Compound  System  Theory  Remark  Result
transition state of the gas-phase reaction CoCp(CO) + Si(OH)(CH3)(OSiH3)2 → CoH(OSi(CH3)(OSiH3)2)Cp(CO)  singlet path; second reactant: a molecular model of a silanol beside a methyl; surface modeled: a low-k organosilicate  ωB97X-D3(BJ)  -  imaginary frequency magnitude 1218 cm^-1; Hirshfeld fragment charge (first reactant) 0.21 e
the transition state of the gas-phase reaction MoO2Br2 + Si(NH2)(OSiH3)3 → MoO(NHSi(OSiH3)3)(OH)Br2  singlet path; second reactant: a molecular model of an amino group on oxide; surface modeled: silicon oxynitride  ωB97X-D3(BJ)  another of the model's groups binds in the highest saddle, which may lie too low  imaginary frequency magnitude 1231 cm^-1; length of the additional Mo-O bond between the two reactants 2.54 Å; Mayer bond index of the additional Mo–O bond joining the two reactants 0.16; Hirshfeld fragment charge (first reactant) 0.03 e
the transition state of the gas-phase abstraction MoCl4 + H → MoCl3 + HCl  quartet path  ωB97X-D3(BJ)  -  imaginary frequency magnitude 365 cm^-1; length of the additional Mo-H bond between the two reactants 1.86 Å; Mayer bond index of the additional Mo–H bond joining the two reactants 0.44; Hirshfeld fragment charge (first reactant) -0.06 e; total spin population on the atoms of the first reactant 2.77
Al(CH3)3 + OH → Al(CH2)(CH3)2 + H2O TS (abstraction, gas phase)  doublet path  ωB97X-D3(BJ)  -  imaginary frequency magnitude 1184 cm^-1; length of the additional Al-O bond between the two reactants 1.90 Å; Mayer bond index of the additional Al–O bond joining the two reactants 0.65; Hirshfeld fragment charge (first reactant) 0.10 e; total spin population on the atoms of the first reactant 0.94
TS of the oxidative addition RhCl(PF3)(g) + CH3CH2I(g) → Rh(C2H5)ClI(PF3)(g)  singlet path  ωB97X-D3(BJ)  -  imaginary frequency magnitude 302 cm^-1; length of the additional Rh-C bond between the two reactants 2.49 Å; Mayer bond index of the additional Rh–C bond joining the two reactants 0.16; length of the additional Rh-H bond between the two reactants 2.00 Å; Mayer bond index of the additional Rh–H bond joining the two reactants 0.13; Hirshfeld fragment charge (first reactant) -0.20 e
transition state of the gas-phase reaction Si(OCH3)3(CH2CH2CH3) + SiH3NHSiH3 → Si(OCH3)2(N(SiH3)2)(CH2CH2CH3) + CH3OH  singlet path; second reactant: a molecular model of an imide bridge; surface modeled: silicon nitride  ωB97X-D3(BJ)  -  imaginary frequency magnitude 754 cm^-1; Hirshfeld fragment charge (first reactant) 0.15 e
transition state of the gas-phase abstraction Ir(MeCp)(chd) + CH3 → Ir(cyclo[CH2CHCHCHCHCH])(MeCp) + CH4  doublet path; chd: 1,3-cyclohexadiene  ωB97X-D3(BJ)  -  imaginary frequency magnitude 1620 cm^-1; Hirshfeld fragment charge (first reactant) 0.04 e; total spin population on the atoms of the first reactant 0.47
activated complex of the gas-phase reaction in which Si2H6 silylates GaF3 to yield Ga(SiH3)F2 and SiH3F  singlet path  ωB97X-D3(BJ)  -  imaginary frequency magnitude 186 cm^-1; length of the additional Ga-Si bond between the two reactants 2.73 Å; Mayer bond index of the additional Ga–Si bond joining the two reactants 0.23; Hirshfeld fragment charge (first reactant) -0.21 e